DFT-PBEsol run on Pt3Rb2Se4 (space group Fmmm, orthorhombic) (remark: without LO-TO splitting) finished: highest-frequency Γ mode without LO–TO splitting = 237 cm⁻¹
DFT-HSE06 run on BaB2GeO6 (space group R-3), +1.5% uniaxial strain along [0001] finished: calculated direct gap Eg,dir = 6.503 eV
PET-OMAD-S (machine-learned potential) run on Zr2Si2SeS (space group P4mm, tetragonal) finished: V/N = 17.3 Å3/atom
HSE06+BSE run on CaY2O4 (space group Cmcm) finished: n_BSE(589 nm) = 2.052
AM05 run on WZn2MgO6 (space group R3, rhombohedral) finished: calculated direct gap Eg,dir = 2.994 eV
r2SCAN+rVV10 run on SnVS3Se (space group P3m1), on the lattice of SnTaS3Se finished: density of states within about 0.2 eV of the Fermi energy = 0.488 states/eV per atom, spin polarization near the Fermi level = 79.71 %, maximum spin magnetic moment on a single atom = 1.329 μB
DFT-HSE06 run on Y4CaSe7 (space group Cm, monoclinic) finished: calculated E_gap = 1.47 eV
DFT-PBEsol run on Al4Ni2IrRh (space group Pmm2, orthorhombic) (remark: without LO-TO splitting) finished: highest-frequency Γ mode without LO–TO splitting = 368 cm⁻¹